{"compound": "ZnNi4O5", "space_group": "#71", "method": "r2SCAN+U", "mean phonon frequency (Zn) [cm-1]": 183, "mean phonon frequency (Ni) [cm-1]": 229, "mean phonon frequency (O) [cm-1]": 408}
{"compound": "Ca2BN2Cl", "space_group": "Pnma", "method": "r2SCAN", "mean phonon frequency (Ca) [cm-1]": 205, "mean phonon frequency (B) [cm-1]": 773, "mean phonon frequency (N) [cm-1]": 525, "mean phonon frequency (Cl) [cm-1]": 157}
{"compound": "Nb7B6C3", "space_group": "#65", "method": "r2SCAN", "mean phonon frequency (Nb) [cm-1]": 219, "mean phonon frequency (B) [cm-1]": 598, "mean phonon frequency (C) [cm-1]": 579}
{"compound": "CaCrTeO6", "space_group": "#163", "method": "r2SCAN", "mean phonon frequency (Ca) [cm-1]": 196, "mean phonon frequency (Cr) [cm-1]": 342, "mean phonon frequency (Te) [cm-1]": 246, "mean phonon frequency (O) [cm-1]": 466}
{"compound": "RbZn(HSeO3)2Cl", "space_group": "#13", "method": "r2SCAN", "mean phonon frequency (Rb) [cm-1]": 77, "mean phonon frequency (Zn) [cm-1]": 166, "mean phonon frequency (H) [cm-1]": 1617, "mean phonon frequency (Se) [cm-1]": 243, "mean phonon frequency (Cl) [cm-1]": 136, "mean phonon frequency (O) [cm-1]": 428}
{"compound": "Li10PbSi2O10", "space_group": "C2/m", "method": "r2SCAN", "mean phonon frequency (Li) [cm-1]": 422, "mean phonon frequency (Pb) [cm-1]": 95, "mean phonon frequency (Si) [cm-1]": 583, "mean phonon frequency (O) [cm-1]": 448}
{"compound": "ScV2Ga4", "space_group": "I4/mmm", "method": "r2SCAN", "mean phonon frequency (Sc) [cm-1]": 192, "mean phonon frequency (V) [cm-1]": 231, "mean phonon frequency (Ga) [cm-1]": 165}
{"compound": "La2ZnFeO6", "space_group": "#148", "method": "r2SCAN+U", "mean phonon frequency [cm-1]": 279, "Debye temperature of the mean phonon frequency [K]": 536, "widest phonon gap [cm-1]": 0, "zero point energy [meV/atom]": 52.0, "isochoric specific heat at 298 K [J/(g K)]": 0.423}
{"compound": "Bi13O20", "space_group": "#197", "method": "r2SCAN", "mean phonon frequency (Bi) [cm-1]": 103, "mean phonon frequency (O) [cm-1]": 343}
{"compound": "Cu2ScInO4", "space_group": "P-3m1", "method": "r2SCAN", "mean phonon frequency (Cu) [cm-1]": 158, "mean phonon frequency (Sc) [cm-1]": 261, "mean phonon frequency (In) [cm-1]": 177, "mean phonon frequency (O) [cm-1]": 457}
{"compound": "SiO2", "space_group": "#9", "method": "r2SCAN", "mean phonon frequency (Si) [cm-1]": 614, "mean phonon frequency (O) [cm-1]": 540}
{"compound": "Mn2CrV3(PO4)6", "space_group": "#1", "method": "r2SCAN+U", "mean phonon frequency (Mn) [cm-1]": 156, "mean phonon frequency (Cr) [cm-1]": 320, "mean phonon frequency (V) [cm-1]": 320, "mean phonon frequency (P) [cm-1]": 641, "mean phonon frequency (O) [cm-1]": 508}
{"compound": "NpAm6O12", "space_group": "#148", "method": "r2SCAN", "mean phonon frequency (Np) [cm-1]": 162, "mean phonon frequency (Am) [cm-1]": 109, "mean phonon frequency (O) [cm-1]": 345}
{"compound": "Bi6SnSe10", "space_group": "R-3m", "method": "r2SCAN+rVV10", "mean phonon frequency (Bi) [cm-1]": 73, "mean phonon frequency (Sn) [cm-1]": 80, "mean phonon frequency (Se) [cm-1]": 120}
{"compound": "SrCaTe2", "space_group": "#166", "method": "r2SCAN+rVV10", "mean phonon frequency (Sr) [cm-1]": 109, "mean phonon frequency (Ca) [cm-1]": 155, "mean phonon frequency (Te) [cm-1]": 92}
{"compound": "FeGaSbO6", "space_group": "#15", "method": "r2SCAN+U", "mean phonon frequency [cm-1]": 373, "Debye temperature of the mean phonon frequency [K]": 716, "widest phonon gap [cm-1]": 13, "zero point energy [meV/atom]": 69.4, "isochoric specific heat at 298 K [J/(g K)]": 0.491}
{"compound": "CsSm2Ag3Te5", "space_group": "#63", "method": "r2SCAN+rVV10", "mean phonon frequency (Cs) [cm-1]": 61, "mean phonon frequency (Ag) [cm-1]": 75, "mean phonon frequency (Sm) [cm-1]": 91, "mean phonon frequency (Te) [cm-1]": 103}
{"compound": "fluor-topaz (Al2SiO4F2)", "method": "r2SCAN", "mean phonon frequency (Al) [cm-1]": 447, "mean phonon frequency (Si) [cm-1]": 598, "mean phonon frequency (O) [cm-1]": 561, "mean phonon frequency (F) [cm-1]": 378}
{"compound": "C4H12O3P2", "space_group": "C2/c", "method": "r2SCAN+rVV10", "mean phonon frequency (C) [cm-1]": 701, "mean phonon frequency (H) [cm-1]": 1590, "mean phonon frequency (P) [cm-1]": 551, "mean phonon frequency (O) [cm-1]": 478}
{"compound": "chalcopyrite MgSiP2", "method": "r2SCAN", "mean phonon frequency (Mg) [cm-1]": 245, "mean phonon frequency (Si) [cm-1]": 353, "mean phonon frequency (P) [cm-1]": 294}
{"compound": "Mg5ZnN4", "space_group": "#59", "method": "r2SCAN", "mean phonon frequency (Mg) [cm-1]": 324, "mean phonon frequency (Zn) [cm-1]": 177, "mean phonon frequency (N) [cm-1]": 472}
{"compound": "pyrochlore Lu2Ru2O7", "method": "r2SCAN", "mean phonon frequency [cm-1]": 349, "Debye temperature of the mean phonon frequency [K]": 670, "widest phonon gap [cm-1]": 20, "zero point energy [meV/atom]": 64.9, "isochoric specific heat at 298 K [J/(g K)]": 0.318}
{"compound": "AgSc(CO3)2", "space_group": "#15", "method": "r2SCAN", "mean phonon frequency (Ag) [cm-1]": 83, "mean phonon frequency (Sc) [cm-1]": 258, "mean phonon frequency (C) [cm-1]": 1002, "mean phonon frequency (O) [cm-1]": 509}
{"compound": "As2O3", "space_group": "P21", "method": "r2SCAN+rVV10", "mean phonon frequency (As) [cm-1]": 230, "mean phonon frequency (O) [cm-1]": 440}
{"compound": "Ca2Si5N8", "space_group": "#9", "method": "r2SCAN", "mean phonon frequency (Ca) [cm-1]": 200, "mean phonon frequency (Si) [cm-1]": 536, "mean phonon frequency (N) [cm-1]": 629}
{"compound": "CdZnSe2", "space_group": "#8", "method": "r2SCAN+rVV10", "mean phonon frequency (Cd) [cm-1]": 102, "mean phonon frequency (Zn) [cm-1]": 144, "mean phonon frequency (Se) [cm-1]": 155}
{"compound": "rock-salt YSb", "space_group": "Fm-3m", "method": "r2SCAN+rVV10", "mean phonon frequency (Y) [cm-1]": 134, "mean phonon frequency (Sb) [cm-1]": 119}
{"compound": "Sc2O2S", "space_group": "P-3m1", "method": "r2SCAN", "mean phonon frequency (Sc) [cm-1]": 263, "mean phonon frequency (O) [cm-1]": 436, "mean phonon frequency (S) [cm-1]": 250}
{"compound": "CaLa2S2F4", "space_group": "#139", "method": "r2SCAN", "mean phonon frequency (Ca) [cm-1]": 207, "mean phonon frequency (La) [cm-1]": 127, "mean phonon frequency (S) [cm-1]": 231, "mean phonon frequency (F) [cm-1]": 250}
{"compound": "LaYO2Se", "space_group": "#11", "method": "r2SCAN", "mean phonon frequency (La) [cm-1]": 140, "mean phonon frequency (Y) [cm-1]": 179, "mean phonon frequency (O) [cm-1]": 399, "mean phonon frequency (Se) [cm-1]": 113}
{"compound": "MnCrF4", "space_group": "P21/c", "method": "r2SCAN+U", "mean phonon frequency (Mn) [cm-1]": 198, "mean phonon frequency (Cr) [cm-1]": 236, "mean phonon frequency (F) [cm-1]": 269}
{"compound": "Ba2VO4", "space_group": "#14", "method": "r2SCAN+U", "mean phonon frequency (Ba) [cm-1]": 97, "mean phonon frequency (V) [cm-1]": 342, "mean phonon frequency (O) [cm-1]": 349}